{"compound": "single Ir adatom at an Cu-substituted B-type step of Ir(111), with every second edge atom replaced by Cu", "method": "r2SCAN+rVV10", "remark": "this method missed its lab check on barriers; the adatom is metastable, as it's lower once it enters or rearranges the surface; the added element's arrangement is assumed", "activation energy for adatom hopping on the upper terrace [eV]": 0.438, "barrier to adatom hopping along the ascending step edge, on the lower terrace side [eV]": 0.699, "downhill hopping barrier across the step, from the upper edge [eV]": 1.310, "EES (hopping), descent saddle relative to terrace saddle [eV]": 0.611, "Ea for step descent by exchange (initial state at the upper step edge) [eV]": 0.526, "saddle-point energy for step descent by exchange relative to the terrace-diffusion saddle point [eV]": -0.174}
{"compound": "a single Ru adatom at an A step (with a square microfacet), with In in every third site of its edge, of Ru(0001)", "method": "RPBE", "remark": "the same calculation in r2SCAN+rVV10 missed its lab check on barriers; the adatom is metastable, as it's lower once it enters or rearranges the surface; the added element's arrangement is assumed", "activation energy for adatom hopping on the upper terrace [eV]": 0.817, "barrier to adatom hopping along the ascending step edge, on the lower terrace side [eV]": 1.400, "downhill hopping barrier across the step, from the upper edge [eV]": 0.848, "EES (hopping), descent saddle relative to terrace saddle [eV]": 0.326, "Ea for step descent by exchange (initial state at the upper step edge) [eV]": 0.493, "saddle-point energy for step descent by exchange relative to the terrace-diffusion saddle point [eV]": -0.029}
{"compound": "a single Ru adatom at an A step (with a square microfacet) of Pt(111)", "method": "r2SCAN+rVV10", "remark": "this method missed its lab check on barriers; the adatom is metastable, as it's lower once it enters or rearranges the surface; the slab's magnetism may be an artefact", "activation energy for adatom hopping on the upper terrace [eV]": 0.212, "barrier to adatom hopping along the ascending step edge, on the lower terrace side [eV]": 0.851, "downhill hopping barrier across the step, from the upper edge [eV]": 0.542, "EES (hopping), descent saddle relative to terrace saddle [eV]": 0.202, "Ea for step descent by exchange (initial state at the upper step edge) [eV]": 0.233, "saddle-point energy for step descent by exchange relative to the terrace-diffusion saddle point [eV]": -0.108}
{"compound": "single Cu adatom at an Ti-substituted B-type step of Cu(111), with every second edge atom replaced by Ti", "method": "RPBE", "remark": "the same calculation in r2SCAN+rVV10 missed its lab check on barriers; the slab's magnetism may be an artefact; the added element's arrangement is assumed", "activation energy for adatom hopping on the upper terrace [eV]": 0.047, "barrier to adatom hopping along the ascending step edge, on the lower terrace side [eV]": 0.561, "downhill hopping barrier across the step, from the upper edge [eV]": 0.269, "EES (hopping), descent saddle relative to terrace saddle [eV]": -0.010, "Ea for step descent by exchange (initial state at the upper step edge) [eV]": 0.002, "saddle-point energy for step descent by exchange relative to the terrace-diffusion saddle point [eV]": -0.277}
{"compound": "single Rh adatom at an W-substituted B-type step of Rh(111), with every second edge atom replaced by W", "method": "GGA-PBEsol", "remark": "the same calculation in r2SCAN+rVV10 missed its lab check on barriers; the added element's arrangement is assumed", "activation energy for adatom hopping on the upper terrace [eV]": 0.307, "barrier to adatom hopping along the ascending step edge, on the lower terrace side [eV]": 1.080, "downhill hopping barrier across the step, from the upper edge [eV]": 0.353, "EES (hopping), descent saddle relative to terrace saddle [eV]": -0.590, "Ea for step descent by exchange (initial state at the upper step edge) [eV]": 0.510, "saddle-point energy for step descent by exchange relative to the terrace-diffusion saddle point [eV]": -0.433}
{"compound": "a single Cu adatom at an A step (with a square microfacet) of Ni(111)", "method": "r2SCAN+rVV10", "remark": "this method missed its lab check on barriers", "activation energy for adatom hopping on the upper terrace [eV]": 0.085, "barrier to adatom hopping along the ascending step edge, on the lower terrace side [eV]": 0.370, "downhill hopping barrier across the step, from the upper edge [eV]": 0.541, "EES (hopping), descent saddle relative to terrace saddle [eV]": 0.501, "Ea for step descent by exchange (initial state at the upper step edge) [eV]": 0.619, "saddle-point energy for step descent by exchange relative to the terrace-diffusion saddle point [eV]": 0.579}
{"compound": "single Cu atom adsorbed at the B step edge (triangular microfacet) of Co(0001)", "method": "RPBE", "remark": "the same calculation in r2SCAN+rVV10 missed its lab check on barriers", "activation energy for adatom hopping on the upper terrace [eV]": 0.051, "barrier to adatom hopping along the ascending step edge, on the lower terrace side [eV]": 0.290, "downhill hopping barrier across the step, from the upper edge [eV]": 0.449, "EES (hopping), descent saddle relative to terrace saddle [eV]": 0.394, "saddle-point energy for step descent by exchange relative to the terrace-diffusion saddle point [eV]": 0.384}
{"compound": "Ag adatom at a close-packed step edge on Ag(100)", "method": "GGA-PBEsol", "remark": "the same calculation in r2SCAN+rVV10 missed its lab check on barriers", "activation energy for adatom hopping on the upper terrace [eV]": 0.538, "barrier to adatom hopping along the ascending step edge, on the lower terrace side [eV]": 0.332, "downhill hopping barrier across the step, from the upper edge [eV]": 0.713, "EES (hopping), descent saddle relative to terrace saddle [eV]": 0.223, "Ea for step descent by exchange (initial state at the upper step edge) [eV]": 0.581, "saddle-point energy for step descent by exchange relative to the terrace-diffusion saddle point [eV]": 0.091}